formula	symmetry	system	functional	average U value from linear response theory [eV]	average metal–ligand intersite Hubbard V from linear response [eV]	d character of the VBM (PBEsol+U+V) [%]
YVO3	Pnma	element: V	PBEsol+U+V	6.03	1.08	51